r²SCAN predicts that Pd2CuAu6 in C2/m, No. 12 has a product of resistivity and electron mean free path along the least favourable axis of 13.4 ×10⁻¹⁶ Ω m².